Task: estimate the r2SCAN meta-GGA result for a (010) slab of V9Cu in No. 65 (5.9 Å slab).
Answer: surface energy σ 2.60 J m⁻²

Q: What does r²SCAN+rVV10 give for a (11-20) slab of Cs5CuSb2 in No. 166 (9.5 Å slab)?
A: The surface energy σ is 0.37 J m⁻².

Q: What does DFT (PBEsol) give for the (010) surface of Cu2CdGeS3Se in Cm (7.8 Å film)?
A: The surface energy σ is 0.59 J m⁻².

Task: estimate the r²SCAN+rVV10 result for a (100) slab of CrMnSb2O8 in No. 65 (9.6 Å slab) (remark: not the ground state; doubtful: it includes the strain energy of another functional's geometry).
Answer: surface energy σ 1.95 J m⁻²

Task: estimate the r2SCAN meta-GGA result for a (001) slab of Rh2Pt3 in No. 139 (9.7 Å slab).
Answer: surface energy σ 1.94 J m⁻²

Q: What does r2SCAN meta-GGA give for the (100) surface of SrTiO3 in P21/m (16.1 Å film)?
A: The surface energy σ is 1.01 J m⁻².

Task: estimate the r²SCAN+rVV10 result for a (110) slab of ZrNiCuAl in No. 216 (4.3 Å slab).
Answer: surface energy σ 2.02 J m⁻²

Task: estimate the r2SCAN meta-GGA result for the (111) surface of L12 TiAl3 in Pm-3m (11.4 Å film).
Answer: surface energy σ 1.09 J m⁻²

Task: estimate the SevenNet-0 (machine-learned potential) result for a (010) slab of La2CoPtGe4 in No. 38 (8.6 Å slab).
Answer: surface energy σ 0.86 J m⁻²

Task: estimate the LDA (VWN) result for a (100) slab of LaIrAl3 in No. 107 (10.7 Å slab) (remark: doubtful: it includes the strain energy of another functional's geometry).
Answer: surface energy σ 1.53 J m⁻²

Q: What does HSE06 hybrid DFT give for a (110) slab of Ba4PoI4 in No. 12 (9.2 Å slab) (remark: doubtful: it includes the strain energy of another functional's geometry)?
A: The surface energy σ is 0.35 J m⁻².

Q: What does r2SCAN meta-GGA give for a (110) slab of NbW2Mo4 in No. 69 (3.9 Å slab)?
A: The surface energy σ is 3.21 J m⁻².

Task: estimate the r²SCAN+rVV10 result for a (110) slab of V5Cr4 in No. 139 (12.3 Å slab).
Answer: surface energy σ 3.32 J m⁻²

Task: estimate the r2SCAN meta-GGA result for the (110) surface of Ru4RhPt3 in P4mm (3.8 Å film).
Answer: surface energy σ 2.62 J m⁻²

Q: What does revTPSS give for a (001) slab of scheelite-type CaMoO4 (11.3 Å slab) (remark: doubtful: it includes the strain energy of another functional's geometry)?
A: The surface energy σ is 0.42 J m⁻².

Q: What does HSE06 hybrid DFT give for a (10-10) slab of D019 WIr3 (9.5 Å slab) (remark: doubtful: it includes the strain energy of another functional's geometry)?
A: The surface energy σ is 3.32 J m⁻².